* Cs2KI3 in P-3m1: r2SCAN shifted to the HSE06 gap with spin–orbit coupling n∞ 1.71, high-frequency relative permittivity 2.93, optical constant n at 589 nm 1.75, long-wavelength birefringence 0.006, birefringence Δn at 589 nm 0.006, constringence 26
* Cr3(P2O7)2 in P-1: HSE calculated band gap 3.02 eV
* KPtO2 in Cmcm: r²SCAN conduction-band effective mass along c 5.5 m0
* Ta6NbRu3 in P21/m, #11: r²SCAN partial DOS of Ta 5d states at EF per eV and Ta atom 0.41, partial DOS of Nb 4d states at EF per eV and Nb atom 0.74, partial DOS of Ru 4d states at EF per eV and Ru atom 0.33
* Li3ZrCl7 in Cm, #8: r2SCAN+rVV10 VB1–VB2 splitting 0.18 eV
* RbUBS4 in P21/m, #11: r²SCAN magnetic polarization J 0.14 T
* Sc6AlSn2 in P-62m: r²SCAN total spin moment M_spin with spin–orbit coupling (SOC) 5.03 μB per formula unit
* AuAsS in Pca21, #29: r2SCAN+rVV10 shifted to the HSE06 gap calculated excess of the optical onset over the energy gap 0.35 eV, lowest photon energy with direct absorption coefficient α_dir ≥ 10 μm⁻¹ 1.67 eV, coefficient of direct absorption for 589 nm light 40 per μm, ideal PCE at 0.5 μm absorber thickness (direct transitions only) 20.3 %
* MoMn2GeN in P4/mmm, #123: r²SCAN absorptive part ε2 of the interband dielectric function averaged from 800 to 2500 nm 35
* Na2MgIrO4 in P2/m, #10: r²SCAN number of 5d electrons per iridium atom in filled states 6.8, Ir 5d-band center vs. EF (occupied states) -3.41 eV, number of 2p electrons per oxygen atom in filled states 5.2, O 2p-band center vs. EF (occupied states) -4.00 eV
* Np2H2Br3Cl in P3m1, #156: r2SCAN+rVV10 ΔHf -1.64 eV/atom
* Sr2Y2Sn2O in I4/mmm: r²SCAN number of 2p electrons per oxygen atom in filled states 5.0, O 2p-band center vs. EF (occupied states) -5.34 eV
* RbAg3Zn4F12 in Im-3, #204: r²SCAN VB1–VB2 splitting 0.00 eV
* LaYRh4In2 in P-6m2, #187: r²SCAN number of 4d electrons per rhodium atom in filled states 8.5, Rh 4d-band center vs. EF (occupied states) -1.96 eV, number of 5s electrons per indium atom in filled states 1.2, In 5s-band center vs. EF (occupied states) -6.05 eV, number of 5p electrons per indium atom in filled states 1.9, In 5p-band center vs. EF (occupied states) -2.89 eV
* Rb2LiYCl6 in P21/c: r2SCAN+rVV10 magnitude of CQ(Li) 0.0065 MHz, highest zero-field quadrupole resonance frequency of the Li nuclei 0.0033 MHz, Vzz(Y) 0.23 ×10²¹ V/m², electric field gradient asymmetry η at the yttrium nucleus 0.78
* Y2FeIn in P4/mmm, #123: r²SCAN reflectance (λ = 450 nm) 49 %, reflectance (λ = 550 nm) 48 %, reflectance (λ = 633 nm) 45 %, reflectance (λ = 650 nm) 44 %
* Sr2Pd4GeAs3 in P-4m2, #115: r²SCAN number of 4d electrons per palladium atom in filled states 9.3, Pd 4d-band center vs. EF (occupied states) -3.38 eV, number of 4s electrons per germanium atom in filled states 1.6, Ge 4s-band center vs. EF (occupied states) -8.36 eV, number of 4p electrons per germanium atom in filled states 2.9, Ge 4p-band center vs. EF (occupied states) -3.14 eV
* C32H36FeN4 in P-1, #2: r2SCAN+rVV10 m*_DOS (electrons) 3.9 m0, conduction band effective density of states Nc at room temperature 1.9e+20 cm^-3, gap to the next-higher conduction band in the same spin channel 0.91 eV, E_CBM(opposite spin) − E_CBM 0.00 eV, mh 49 m0, DOS effective mass m*_DOS (holes) 11 m0
* K2HI2O6Cl in Pca21, #29: r²SCAN calculated smallest direct band-gap energy Eg,dir 3.54 eV, calculated energy gap including spin-orbit interaction 3.47 eV
* K4GaCl5 in I4/m, #87: r2SCAN with spin–orbit coupling spin splitting of the valence band 0.00 meV, spin-splitting parameter α of the valence band 0.00 eV Å, spin-orbit-induced spin splitting in the conduction band 0.00 meV, coefficient α of the linear-in-k spin splitting in the conduction band 0.00 eV Å
* Tl3La2CeSe6 in C2/m: r2SCAN+rVV10 shifted to the HSE06 gap n∞ 2.45, high-frequency relative permittivity 5.99, optical constant n at 589 nm 2.57, long-wavelength birefringence 0.005, birefringence Δn at 589 nm 0.002, lowest photon energy with direct absorption coefficient α_dir ≥ 1 μm⁻¹ 3.99 eV
* dysprosium diselenide in P4/nmm, #129: r²SCAN volume-normalised absorption cross-section of a small spherical particle in water over 400–700 nm 24 μm²/μm³, volume-normalised absorption cross-section of a small spherical particle in water over 700–1350 nm 4.4 μm²/μm³
* Cs2Cd2SeS2 in C2/m, #12: r2SCAN+rVV10 shifted to the HSE06 gap n∞ 2.16, high-frequency relative permittivity 4.65, optical constant n at 589 nm 2.31, long-wavelength birefringence 0.146, birefringence Δn at 589 nm 0.206, lowest photon energy with direct absorption coefficient α_dir ≥ 1 μm⁻¹ 2.29 eV
* Pd5Zn3 in Pbam, #55: r²SCAN absorptive part ε2 of the interband dielectric function averaged from 800 to 2500 nm 50